| Crystal | Space group | Case | Theory | Result |
|---|---|---|---|---|
| rhombohedral MgSnTe₂ | R3̄m, rhombohedral | - | PET-OMat-S (machine-learned potential) | frequency of the lowest Γ-point optical mode (negative values denote imaginary frequencies) 55.17 cm^-1 |
| Cd5STe4 | I4/mmm | at 1.5 GPa | GGA-PBE | cell volume per atom 26.6 Å³ per atom |